Calculated properties

rev-vdW-DF2 predicts that an interstitial H atom beneath the W(100) surface (1.2 H atoms/nm², most stable site up to 2.15 Å deep) has a height of H above the clean surface's top atoms of -1.23 Å, a distance from H to the nearest W of 1.79 Å and a Bader charge of H of -0.51 e. optB86b-vdW on r²SCAN geometries gives Na dissolved in AlRh (#221) (rich limits set by the pure elements or spontaneous vacancies, ignoring other compounds) (remark: the same calculation in r2SCAN missed its lab check; this route is in doubt) an equilibrium activation energy of diffusion by Rh vacancies, from its most stable site (Rh-rich) of 8.29 eV, an equilibrium activation energy of diffusion by Al vacancies, from its most stable site (Rh-rich) of 2.12 eV, an equilibrium activation energy of diffusion by Rh vacancies, from its most stable site (Al-rich) of 3.20 eV and an equilibrium activation energy of diffusion by Al vacancies, from its most stable site (Al-rich) of 3.95 eV. r²SCAN+rVV10 gives the reaction Si-N + HCl → Si-Cl + H-N of one molecule with one Si-N bond in hydrogenated silicon-rich silicon nitride (SRN, a-SiN:H, H atomic fraction 13%) represented by Si₅₂N₅₆H₁₆ (at one 1.71 Å bond picked as typical, with the attacked Si bonded to 4 N, and the leaving N to 3 Si at angles of 105° and 117° to the bond, at the transition state) (remark: the glass is a bond-switching model; the attacked bond doesn't fully break) a Bader charge of the attacked Si of 3.08 e, a Bader charge of the leaving N of -2.18 e, a Bader charge of the molecule's Cl of -0.55 e and a Bader charge of the transferred H of 0.40 e. HSE06 ΔSCF on r²SCAN+rVV10 geometries predicts that a surface C atom (bonded to 3 Si, and to C of the adsorbate; 0.1 Å above the adsorbate-free surface's top heavy atom) beside intact adsorbed aniline on bare (112̄0) face of 4H-SiC (coverage 0.93 per nm²) has a core-level C 1s binding energy (from the vacuum level of the adsorbate-free surface, calibrated to one measured line) of 289.38 eV and a core-level C 1s binding-energy shift (relative to the substrate's own line) of 1.49 eV. HSE06 at r²SCAN's lattice gives In on Cd's site next to interstitial H in zinc-blende CdTe (F-43m) (charge 0, C3v symmetry, local vibrational mode: the 3rd highest of 3, mostly of atoms other than the defect's H, 2-fold degenerate) (remark: may lie within the host's longitudinal optical band) a harmonic wavenumber (64-site cell, one k-point) of 170 cm-1. PBEsol ΔSCF on HSE06 geometries predicts that a C atom (bonded to 4 Si at 1.87 to 1.89 Å; 4.9 Å from the defect's centre; 3.9 Å into the 4H-SiC from the interface at the Si face (0001) of 4H-SiC) at interstitial H (charge -1; 7.0 Å into the 4H-SiC from the interface at the C face (000-1) of 4H-SiC) in a stack of SiO₂ on the {0001} faces of 4H-SiC (structural model 3) (remark: atoms' shifts narrowly missed their lab check; one small model of the interface) has a core-level C 1s binding-energy shift (relative to the same atom without the defect) of -0.30 eV, an initial-state part of the C 1s shift (relative to the same atom without the defect) of -0.30 eV and a final-state (screening) part of the C 1s shift (relative to the same atom without the defect) of 0.00 eV. optB88-vdW//rev-vdW-DF2 gives N2H4 adsorbed on Ir(111) precovered with 1.9 (Cp) per nm² (1.61 nm² cell) (remark: the same calculation in rev-vdW-DF2 missed its lab check on clean surfaces; the layer has a lower arrangement that the search missed) an adsorption energy (negative if bound) of -1.39 eV. r²SCAN molecular dynamics gives a struck F lattice atom in AlF₃ (α-AlF3 structure, bonded to 2 Al, 176-atom cell at 0 K, kicked about 3° off [-1010], 78° from pointing at a bonded neighbour, on a line that passes 0.2 Å from the F atom 3.4 Å ahead, one trajectory after a recoil of 20.6 eV) a kinetic energy of the struck atom (at 29.85 fs) of 0.40 eV, a kinetic energy of the struck atom (at 44.76 fs) of 0.08 eV, a kinetic energy of the struck atom (at 67.89 fs) of 1.06 eV, a kinetic energy of the struck atom (at 103.04 fs) of 0.40 eV, a kinetic energy of the struck atom (at 152.35 fs) of 0.12 eV and a kinetic energy of the struck atom (at 226.94 fs) of 0.07 eV. DFT-r2SCAN gives Ni migration by the vacancy mechanism in PtAl2 (Fm-3m) (on Al's site, paired with a vacancy of Al) a Bader charge of Ni (at the transition state) of -0.34 e, a magnetic moment of Ni (at the transition state) of 0 μB, a relaxation volume (at the transition state) of -6.3 Å³, a shortest Ni-Al distance (at the transition state) of 2.49 Å and a shortest Ni-Pt distance (at the transition state) of 2.50 Å. optB88-vdW//rev-vdW-DF2 predicts that Si₃H₈_ad → SiH₃SiH₂_ad + SiH₃_ad on Cl-precovered Mo₃Si(110) (Si-term., 8.9 Cl_ad/nm²) (1.35 nm² cell) (remark: not checked against measurements; the layer rearranges into a higher form than its reference, and a lower one may exist) has a reaction energy (each species adsorbed separately) of 1.72 eV. ωB97M-V//ωB97X-D3(BJ) predicts that the gas-phase protolysis WBr5 + (CH3)3CNH2 → W((CH3)3CNH)Br4 + HBr (remark: this method missed its lab check on transition metals' reaction enthalpies; strong spin-orbit coupling is left out) has a reaction enthalpy at 298 K of -25.3 kJ/mol, a Gibbs energy of reaction at 100 °C and 1 bar of -15.2 kJ/mol, a Gibbs energy of reaction at 200 °C and 1 bar of -12.1 kJ/mol, a Gibbs energy of reaction at 300 °C and 1 bar of -9.0 kJ/mol and a Gibbs energy of reaction at 400 °C and 1 bar of -6.0 kJ/mol. DD-PBE0 on HSE06 geometries gives Mn on Ga's site next to P on N's site in wurtzite GaN (P63mc) (charge 0, spin 2, about C3v symmetry, nucleus: Ga with 3 N at 1.93 to 1.94 Å and 1 P at 2.24 Å, 3.74 Å from the atom with the most spin, mean of 3 alike) (remark: the isotropic part lacks core polarization) an isotropic ⁶⁹Ga hyperfine coupling a of 12.7 MHz and an axial ⁶⁹Ga hyperfine coupling b (A∥ = a + 2b) of 1.23 MHz. LAK on r²SCAN geometries predicts that an In atom (bonded to 6 O; 3.85 Å from the defect) at an O vacancy (charge 0; the missing O was bonded to 1 In, 2 Ga and 1 Zn; nearest metals Ga at 1.5 Å, Zn at 1.8 Å, In at 2.3 Å, Ga at 2.8 Å and Zn at 3.1 Å) in amorphous In-Ga-Zn-O (In:Ga:Zn = 1:4:1) (remark: such values missed their lab check, which had only other elements; a learned potential made the glass) has a quadrupole coupling C_Q of ¹¹⁵In of -120 MHz. DFT-r2SCAN predicts that an O atom (bonded to 1 In and 2 Ga at 1.81 to 2.21 Å) in amorphous In-Ga oxide (In:Ga = 1:2) (defect-free, quenched sample 6) (remark: such values missed their lab check; a learned potential made the glass) has a quadrupole coupling C_Q of ¹⁷O of 5.38 MHz and a field-gradient asymmetry η of 0.70. r²SCAN+rVV10 gives the reaction Zn-O + H2S → Zn-SH + H-O of one molecule with one Zn-O bond in amorphous InGaZnO4 (at one 2.01 Å bond picked as typical, with the attacked Zn bonded to 4 O, and the leaving O to 2 Zn and 2 In at angles of 107°, 118° and 127° to the bond, before the molecule comes) (remark: a learned potential made the glass) a Bader charge of the attacked Zn of 1.27 e and a Bader charge of the leaving O of -1.28 e. PBEsol on r²SCAN geometries predicts that an excess Ti atom in non-crystalline Si₃N₄ (mean over cells' lowest sites) (remark: not checked against measurements; a learned potential made the glass; the guest binds to a flaw of the glass in some cells; charge or spin leaves the guest in some cells; this method may prefer other sites) has a transition level above valence band (+3/+2) of 0.69 eV and a transition level above valence band (+2/+1) of 1.17 eV. r²SCAN+rVV10 predicts that layered hexagonal (held flat) AlN with Mg on 16.7% of the cation sites and Si on 16.7% of the cation sites (clamped to the wurtzite phase's (0001) plane at -2% biaxial strain, one quasi-random Al32Mg8Si8N48 cell) has an effective coordination number of Al of 3.3, a mean bond length of Al of 1.786 Å, an effective coordination number of Mg of 3.6, a mean bond length of Mg of 1.924 Å, an effective coordination number of Si of 3.3 and a mean bond length of Si of 1.684 Å. DFT-HSE06 predicts that a Mn dopant on a B site in cubic AsB (net spin 4 μB at charge 0 and 5 μB at charge -1) (remark: such barriers missed their lab check, and real ones can be far lower) has a Marcus capture barrier (hole capture at charge -1) of 0.43 eV. PBEsol ΔSCF on r²SCAN+rVV10 geometries predicts that a surface Ge atom (bonded to 3 Ge, and to C of the adsorbate; 1.5 Å below the adsorbate-free surface's top heavy atom) beside reacted ZnEt2 (split into C2H6OZn (with OH from the slab, on O) and C2H5 (on Ge)) on Ge(100)-(2×1) slab with one OH at the same end of every dimer in a row and one H at the opposite end (coverage 0.78 per nm²) (remark: its lab check passed, but had no case like this; a 3p hole stands in for the 3d one; other products may be lower) has a core-level Ge 3d5/2 binding energy (from the vacuum level of the adsorbate-free surface, calibrated to one measured line) of 33.94 eV and a core-level Ge 3d5/2 binding-energy shift (relative to the substrate's own line) of 0.06 eV. PBE0-D3(BJ)/SMD//B3LYP-D4 with no outer waters predicts that the reaction [Co(H₂O)₆]²⁺ + C₆H₁₈N₄ ⇌ [Co(C₆H₁₈N₄)(H₂O)₂]²⁺ + 4 H₂O in aqueous solution (ligand, in any protonation state: triethylenetetramine) (remark: the same calculation in ωB97M-V/SMD missed its lab check; the method's mean absolute error on like measurements is 10.0 log units) has a log10 of the binding constant at 25 °C of 26.6. DFT-r2SCAN predicts that a Ga atom (bonded to 4 O; 3.59 Å from the defect) at interstitial H (charge +1; as a hydroxyl; nearest metals Ga at 2.3 Å, Ga at 2.5 Å, Ga at 2.5 Å, Ga at 2.7 Å and Ga at 3.2 Å) in amorphous In-Ga-O with In:Ga = 1:5 (remark: not checked against measurements; a learned potential made the glass; without the cell's charged background, about 0.2 eV higher per unit of positive charge; with the core hole its sign may differ) has an initial-state Ga 1s binding-energy shift (relative to its element's mean in the defect-free film) of 0.23 eV and an initial-state Ga 1s binding-energy shift (relative to the same atom without the defect) of 0.09 eV. PBE0-D3(BJ)/SMD//B3LYP-D4 gives the aqueous cleavage of the Si-H bond of Si-H on the dimer of a nine-atom cage cut from Si(100) and capped with H (a cluster model of silicon) by HF2⁻ with NH4⁺ (3 further explicit waters, etchant at 1 mol/L, its parts already together, associative path) (remark: this method missed its lab check) a Gibbs energy of the reactant complex relative to the separated reactants (25 °C) of 27.5 kJ/mol, a Gibbs energy of the intermediate relative to the separated reactants (adduct, 25 °C) of 65.6 kJ/mol, a Gibbs energy of the second transition state relative to the separated reactants (Si-H breaks and H transfer, 25 °C) of 112.5 kJ/mol and a Gibbs energy of the product complex relative to the separated reactants (25 °C) of 5.1 kJ/mol. ωB97M-V//r²SCAN+rVV10 predicts that adsorption structure of HBr on bare, non-hydroxylated m-ZrO₂(001) (coverage 0.93 per nm², reacted: split into Br (on Zr) and H (on O), 1 Br-H bond opened) (remark: not checked against measurements; the surface is metastable, as it has a lower form) has a reactive adsorption energy from the gas (negative if exothermic) of -3.08 eV. DFT-HSE06 gives a Mn dopant on a Mg site in ordered Mg₀.₅Zn₀.₅O (#26) (an ordered alloy) (remark: this method missed its lab check) a highest stable charge of 2 e and a lowest stable charge of 0.00 e.